SCAN run on CuNiCo (space group I4mm, no. 107) finished: density of states within about 0.2 eV of the Fermi level = 0.674 states/eV per atom, mean Fermi velocity = 3.956 10⁵ m/s, spin polarisation near the Fermi level = -60.58 %, largest spin moment on one atom = 1.926 μB
LDA run on CoCu (space group P63/mmc) finished: density of states within about 0.2 eV of the Fermi level = 1.050 states/eV per atom, mean Fermi velocity = 3.105 10⁵ m/s, spin polarisation near the Fermi level = -61.71 %, largest spin moment on one atom = 1.429 μB
PBEsol run on NbHfO4 (space group Cmmm, no. 65) finished: density of states within about 0.2 eV of the Fermi level = 0.486 states/eV per atom, energy relative to the P-4m2 structure = -28.84 meV/atom
vdW-DF run on Si3CGe2 (space group P3m1, no. 156), -1.5% biaxial strain in the (10-10) plane, other dimensions held finished: density of states within about 0.2 eV of the Fermi level = 0.110 states/eV per atom
rSCAN run on Sc2PCl (space group Fmmm), at 9 GPa finished: density of states within about 0.2 eV of the Fermi level = 0.568 states/eV per atom
PW91 run on Al2Hf4CN (space group P-3m1, no. 164), -2.4% biaxial strain in the (0001) plane, other dimensions held finished: density of states within about 0.2 eV of the Fermi level = 0.344 states/eV per atom
PBEsol run on AlCuNBr (space group R3m, no. 160) finished: density of states within about 0.2 eV of the Fermi level = 0.387 states/eV per atom, mean Fermi velocity = 3.271 10⁵ m/s
r²SCAN run on FeNi3 (space group Pm-3m), on the lattice of FePd3 finished: density of states within about 0.2 eV of the Fermi level = 0.656 states/eV per atom, mean Fermi velocity = 3.418 10⁵ m/s, spin polarisation near the Fermi level = -48.88 %, largest spin moment on one atom = 3.447 μB [experiment: unstrained FeNi3 (Cu3Au type (L1_2), Pm-3m): ordered moment 2.97 μB (for Fe, 298 K, neutron diffraction and magnetization)]
r2SCAN+rVV10 run on ZnCdMg2S4 (space group P4/mmm, no. 123) (remark: doubtful) finished: density of states within about 0.2 eV of the Fermi level = 0.019 states/eV per atom
PBE run on ZnPtGe2 (space group P-3m1, no. 164), on the lattice of PtZnSn2 finished: density of states within about 0.2 eV of the Fermi level = 0.484 states/eV per atom, mean Fermi velocity = 6.353 10⁵ m/s
LDA (VWN) run on SnAuMgCd (space group F-43m, no. 216) finished: density of states within about 0.2 eV of the Fermi level = 0.470 states/eV per atom, mean Fermi velocity = 10.21 10⁵ m/s
PBEsol run on PdCo (space group R-3m, no. 166), +2.25% uniaxial strain along [0001] finished: density of states within about 0.2 eV of the Fermi level = 1.171 states/eV per atom, mean Fermi velocity = 3.420 10⁵ m/s, spin polarisation near the Fermi level = -73.29 %, largest spin moment on one atom = 1.976 μB [experiment: unstrained PdCo (phase not stated): ordered moment 2 μB (for Co, neutron diffraction)]
PBE run on Pt2Bi (space group P4/nmm), +1% biaxial strain in the (100) plane, other dimensions held finished: density of states within about 0.2 eV of the Fermi level = 0.516 states/eV per atom, energy relative to the unstrained cell = 3.360 meV/atom, mean in-plane stress, positive in tension = 2.590 GPa
PBE run on ordered Zr0.75Ti0.25N (space group P4/mmm, no. 123) finished: density of states within about 0.2 eV of the Fermi level = 0.383 states/eV per atom
LDA run on Mn2Ni4ZnGe (space group C2/m), +1.2% uniaxial strain along [001] finished: density of states within about 0.2 eV of the Fermi level = 0.507 states/eV per atom, spin polarisation near the Fermi level = -5.36 %, largest spin moment on one atom = 3.451 μB
PBE run on Al2WTi (space group Pmmm, no. 47), +6.75% shear strain between [001] and [010] finished: density of states within about 0.2 eV of the Fermi level = 0.528 states/eV per atom, mean Fermi velocity = 4.117 10⁵ m/s